Calculated properties

MgZnO2 (Pmc21) with Al on 6.25% of the Mg sites (1.3×10²¹ cm⁻³) (ordered alloy, periodic array of neutral dopants, at the undoped r2SCAN lattice, site symmetry m) was studied in r2SCAN (remark: not checked against measurements), where its mean nearest-neighbor distance of Al equals 1.792 Å, its shortest nearest-neighbor distance of Al equals 1.790 Å, its longest nearest-neighbor distance of Al equals 1.794 Å, its displacement of Al from the lattice site equals 0.02 Å and its mean nearest-neighbor distance of the replaced atom in the undoped host equals 1.964 Å.
An O atom (bonded to H and C) of intact adsorbed acetic acid on uncovered (111) face of palladium (coverage 0.95 per nm²) was studied in PBEsol ΔSCF on r²SCAN+rVV10 geometries (remark: not checked against measurements), where its core-level O 1s binding-energy shift (relative to O bonded to H and C in gaseous AcOH, after adding the adsorbate-free surface's work function) equals -1.89 eV.
Vanadium (V, which isn't a vacancy) on Ge's site in α-quartz GeO2 (space group P3121) was studied in r²SCAN with HSE06 band edges (remark: this method missed its lab check on levels), where its zero phonon line (hole capture at charge 0) equals 3.67 eV, its relaxation energy (hole capture at charge 0) equals 1.00 eV, its mean phonon energy (hole capture at charge 0) equals 93 meV, its lower bound on the Huang Rhys factor (hole capture at charge 0) equals 10.8, its classical barrier to nonradiative capture (hole capture at charge 0) equals 1.78 eV and its emission width at 300 K (hole capture at charge 0) equals 0.74 eV.
the aqueous oxidation of the Ge-Ge bond of GeH3-GeH3 (a cluster model of germanium) by H2SO5 (3 further explicit waters, etchant at 1 mol/L, its parts already together, one-step oxidation) was studied in ωB97M-V/C-PCM//B3LYP-D4 (remark: this method missed its lab check; B3LYP-D4 and ωB97M-V disagree, so the saddle may be misplaced; probably too high, as this functional overestimates saddles with a long O-O bond; ωB97M-V's barriers for Ge and SiGe are far above those from measured etch rates), where its Gibbs energy barrier at 25 °C (largest rise from the reactants or any minimum reached first) equals 167.3 kJ/mol and its log10 of the Eyring rate per bond in s⁻¹ (25 °C, 1 mol/L of preassociated etchant) equals -16.5.
Mg-site Zr (Zr_Mg) in rock-salt MgO (charge +1, spin 1/2, about D4h symmetry, nucleus: Zr with 6 O at 2.10 to 2.18 Å, part of the defect and with the most spin) was studied in r²SCAN on HSE06 geometries (remark: hardly checked against measurements for such a metal; the orbital term is left out, and may be large; the isotropic part lacks core polarization; in a test radical the isotropic part was over 25% off the all-electron value), where its axial ⁹¹Zr hyperfine coupling b (A∥ = a + 2b) equals 23.0 MHz.
Within RPBE at r²SCAN's lattice, the Be-Ca pair (Be_Ga–Ca_Ga) in beta-Ga2O3 (charge -1, at a 4-fold site of Ga and a 6-fold site of Ga, C1 symmetry, atom: the defect's Be, with 4 O as neighbours) is found to have a single-atom (Einstein) wavenumber (stiffest axis, with all other atoms held) of 647 cm-1.
Vacancy-assisted In migration in Os (space group P6_3/mmc) (on Os's site, paired with a vacancy of Os) was studied in r2SCAN, where its Bader charge of In (in the lowest state) equals 0.75 e, its magnetic moment of In (in the lowest state) equals 0 μB, its relaxation volume (in the lowest state) equals 0.8 Å³ and its shortest In-Os distance (in the lowest state) equals 2.69 Å.
Within optB88-vdW//rev-vdW-DF2, H loss from SiH2F* to give SiHF* and H* on the Si-terminated (210) facet of HfSi (axis convention b < c < a) (remark: the same calculation in rev-vdW-DF2 missed its lab check) is found to have an activation barrier from the adsorbed reactant of 0.29 eV.
the reaction MoOCl4(g) + 4 Al(CH3)3(g) → Mo(s) + 4 Al(CH3)2Cl(g) + CO(g) + 3 CH4(g) was studied in optB88-vdW//rev-vdW-DF2 (remark: this method missed its lab check, putting depositions too far uphill), where its electronic reaction energy equals -3.79 eV, its reaction free energy with each gas at 1 bar (200 °C) equals -5.54 eV, its reaction free energy with each gas at 1 bar (300 °C) equals -5.90 eV and its reaction free energy with each gas at 1 bar (400 °C) equals -6.25 eV.
Within transition-state theory with Eckart tunneling on PBE0-D3(BJ)//ωB97X-D3(BJ), the gas-phase protolysis HfF4 + HBr → HfBrF3 + HF (remark: the same calculation in ωB97M-V missed its lab check on rates) is found to have a log10 of the rate constant in cm³ molecule⁻¹ s⁻¹ (100 °C, high-pressure limit) of -14.2, a log10 of the rate constant in cm³ molecule⁻¹ s⁻¹ (200 °C, high-pressure limit) of -13.9, a log10 of the rate constant in cm³ molecule⁻¹ s⁻¹ (300 °C, high-pressure limit) of -13.6 and a log10 of the rate constant in cm³ molecule⁻¹ s⁻¹ (400 °C, high-pressure limit) of -13.5.
Within LAK on r²SCAN geometries, a Ga atom (bonded to 5 O; to 6 O without the defect; 2.48 Å from the defect) at an O vacancy (charge 0; the missing O was bonded to 3 Ga; nearest metals Ga at 1.5 Å, Ga at 1.7 Å, Ga at 2.5 Å, Ga at 3.3 Å and Ga at 3.5 Å) in amorphous In-Ga-Zn oxide (In:Ga:Zn = 1:4:1) (remark: such values missed their lab check; a learned potential made the glass) is found to have a quadrupole coupling C_Q of ⁷¹Ga of 19.6 MHz.
dissociation of adsorbed SiH2I2 into SiHI2* and H* on Ni-terminated δ-Ni2Si(100) (lattice parameters b < a < c) bearing 5.7 I atoms per nm² (1.05 nm² cell) was studied in rev-vdW-DF2 (remark: not checked against measurements; an adsorbed state may be short-lived), where its reaction energy (each species adsorbed separately) equals -0.40 eV.
Within r2SCAN, the Cl-O pair (both atoms off-center substitutionals on Ir sites) in cubic Ir (space group Fm3̄m) (108-site cell, pair separation 2.48 Å (lattice sites 2.72 Å apart), no host neighbours in common, CN(Cl–Ir) = 3, CN(O–Ir) = 3) is found to have a shortest O-Ir distance of 1.96 Å and a displacement of O off the lattice site of 1.28 Å.
Within r²SCAN+rVV10, the band of the C-C stretch of CH3 bonded to C (mixed with the rock of CH3 bonded to C; antisymmetric N-C stretch of CH2 bonded to C and N; the 3rd highest in wavenumber of 3 such; one mode per cell) at the reacting site after the step O-H* + SiMe3(NEt2) → O-SiMe2(NEt2)* + CH4 on α-cristobalite SiO2(101) with a single-silanol density of 4.9 nm⁻² (1.6 nm² cell) (remark: the product may have lower forms) is found to have a mean length of the stretching bonds of 1.522 Å, a Cartesian force constant between the bond's two atoms (along the bond) of 18.2 eV/Å² and a share of the named motion in the band of 31 %.
The Pt interstitial (Pt_i) in ferroelectric LiNbO3 was studied in HSE06 (remark: the guest may have taken a host atom's site), where its distance from the Pt atom to its nearest neighbour, O (charge +6) equals 1.89 Å, its distance from the Pt atom to its nearest neighbour, O (charge +5) equals 1.91 Å, its distance from the Pt atom to its nearest neighbour, O (charge +4) equals 1.98 Å, its distance from the Pt atom to its nearest neighbour, O (charge +2) equals 2.02 Å and its distance from the Pt atom to its nearest neighbour, O (charge 0) equals 1.99 Å.
Within RPBE on r²SCAN geometries, vacancy-assisted Hf migration in TaB2 (space group P6/mmm) (on Ta's site, paired with a vacancy of Ta) (remark: not checked against measurements) is found to have a solute-vacancy binding energy (positive if they attract) of 0.00 eV.
An O atom (bonded to 4 In; 2.44 Å from the defect) at an O vacancy holding one H (charge +1; as H on metal; the missing O was bonded to 3 In and 1 Zn; nearest metals In at 2.1 Å, Zn at 2.4 Å, In at 2.6 Å, In at 2.7 Å and In at 3.0 Å) in amorphous In-Zn oxide (In:Zn = 2:1) was studied in HSE06 on r²SCAN geometries (remark: such values missed their lab check; a learned potential made the glass; includes a lasting rearrangement of the glass), where its quadrupole coupling C_Q of ¹⁷O equals -1.21 MHz.
Within HSE06, Ca on Ga's site next to Mn on Ga's site in wurtzite GaN (space group P63mc) (charge -1, spin 2, about Cs symmetry, nucleus: Ga with 4 N at 1.92 to 1.96 Å, 3.21 Å from the atom with the most spin, mean of 2 alike) (remark: the isotropic part lacks core polarization) is found to have an isotropic ⁶⁹Ga hyperfine coupling a of 14.3 MHz and an axial ⁶⁹Ga hyperfine coupling b (A∥ = a + 2b) of 0.99 MHz.
GaAlAs2:Si (P-4m2, 6.25% of As sites, [Si] = 1.4×10²¹ cm⁻³) (ordered alloy, periodic array of neutral dopants, at the undoped r2SCAN lattice, no spin-orbit coupling) was studied in HSE06 on r²SCAN geometries (remark: this method missed its lab check), where its optical effective mass along c (undoped host with as many holes in rigid bands) equals 0.493 m_e and its optical effective mass perpendicular to c (undoped host with as many holes in rigid bands) equals 0.495 m_e.
the second saddle point on the aqueous H2O2 cleavage path of the In-O bond of In(OH)F(H2O)-OIn(OH)2(H2O) (cluster model of In2O3) with the H2O2 O-O bond unbroken (3 further explicit waters, etchant at 1 mol/L, a path on which the metal first binds the new group; at this point: In-O breaks) was studied in B3LYP-D4/C-PCM, where its In-O distance (bond to the leaving group) equals 3.033 Å and its magnitude of the imaginary frequency equals 91 cm-1.
An O atom (bonded to 3 In and 1 Zn; 3.19 Å from the defect) at an O vacancy (charge +2; the missing O was bonded to 4 In; nearest metals In at 2.3 Å, In at 2.5 Å, In at 2.6 Å, In at 2.9 Å and In at 3.2 Å) in a-In–Ga–Zn–O with cation ratio In:Ga:Zn = 3:2:1 was studied in r2SCAN (remark: such values missed their lab check; a learned potential made the glass; the sign means little, as η is near 1), where its quadrupole coupling C_Q of ¹⁷O equals -2.46 MHz and its field-gradient asymmetry η equals 0.93.
An O atom (bonded to C, and to Al of the surface; accepting an H bond from O) of intact adsorbed 2,2,6,6-tetramethyl-3,5-heptanedione (enol) on a-Al2O3 (7.2 OH/nm²) (coverage 0.45 per nm²) was studied in PBEsol ΔSCF on r²SCAN+rVV10 geometries (remark: not checked against measurements; one small patch, and a learned potential made the glass; the surface is metastable, as it has a lower form), where its core-level O 1s binding-energy shift (relative to O bonded to C in gaseous Hthd) equals 0.50 eV.
ZrO2 (polar orthorhombic, No. 29) doped with V on 3.12% of cation sites and N on 1.56% of anion sites (stress-free, one quasi-random Zr31VO63N cell) was studied in r2SCAN, where its mean static permittivity (at fixed strain) equals 26.8, its static permittivity along the long axis a (at fixed strain) equals 22.1, its static permittivity along b (at fixed strain) equals 29.0 and its static permittivity along the polar axis c (at fixed strain) equals 29.2.
Within r²SCAN+rVV10, the reaction I* + H* → HI(g) (recombinative desorption) at the two atoms of one dimer (Si-I and Si-H) on otherwise Cl-covered Si(001)-2×1 (2.36 nm² cell) (remark: its k-points omit Γ, so the gap may be too wide) is found to have a highest occupied level of the slab (before the step, relative to vacuum) of -6.29 eV, a lowest unoccupied level of the slab (before the step, relative to vacuum) of -4.44 eV, a highest occupied level of the slab (after the step, with any gaseous product gone, relative to vacuum) of -6.06 eV and a lowest unoccupied level of the slab (after the step, with any gaseous product gone, relative to vacuum) of -4.90 eV.